Computed values

[DFT-HSE06] AgInSe2 (Pna21), (010) surface, 8.5 Å film: theoretical band gap = 1.93 eV; vs lab value: bulk AgInSe2 (I-42d): band gap 1.18 eV
[DFT-HSE06] HfPd14Ag (P4/mmm), neutral hafnium antisite on the palladium site (site 2 of 5), 32-atom supercell, referenced to the pure elements (remark: doubtful: it includes the strain energy of another functional's geometry): formation energy = -3.99 eV
[r²SCAN+SOC] Mo2Ga2C (P63/mmc), silicon substituting for gallium, 1 in every 16 substituted (remark: doubtful: it includes the strain energy of another functional's geometry): substitution energy = 0.02 eV
[r²SCAN+rVV10] Ta4Cr (I4/m), (100) face, 3.6 Å thick: work function = 4.09 eV
[r²SCAN+D3(BJ)] TaWMoSe6 (Cm): formation energy = -0.76 eV/atom
[MS-B86bl] In2PAs (P-6m2), (11-20) surface, 5.8 Å film: work function = 5.01 eV
[evGW0@r²SCAN] Rb4SeTe (R-3m), neutral Se-on-Te antisite, 24-atom cell: theoretical widest gap near the Fermi level = 3.361 eV, theoretical gap between filled and empty levels = 3.361 eV
[MACE-MPA-0+D3(BJ) (machine-learned potential)] K3Nb2BiO9 (P-3m1), neutral missing potassium atom (site 1 of 2), 30-atom supercell, referenced to the pure elements: formation energy = 4.73 eV
[DFT-PBEsol] Pb4SSe2Te (P2/m), Sb substituting for Te, 1 in 4: theoretical gap between filled and empty levels = 0.000 eV
[DFT-PBEsol] Sr6Sn2O (P-3m1): bulk modulus = 32 GPa
[vdW-DF3-opt2] HfZrV4 (F-43m): density of states within about 0.4 eV of the Fermi level = 1.816 states/eV per atom
[mTASK] Sn2Pt2S3Se5 (P3m1), Ga substituting for Pt (next to 6 Se), 1 in 6: density of states within about 0.4 eV of the Fermi level = 0.152 states/eV per atom